Simulation summary

We ran DFT (r2SCAN) on I bound to the Ir vacancy in cubic IrAl (Pm-3m) (I with 8 Al and 6 Ir neighbors) (remark: the real crystal is probably full of vacancies, unlike this ideal one) and found that its I Bader charge is -0.76 e and its V_Bader(I) is 21.8 Å3.
When the dissociation of adsorbed SiF2N(CH3)2 to adsorbed N(CH3)2 and SiF2 on Si-terminated HfSi(210) (lattice constants b < c < a) is calculated with optB88-vdW//rev-vdW-DF2 (remark: not checked against measurements), the reaction energy for separately adsorbed reactants and products is 0.63 eV.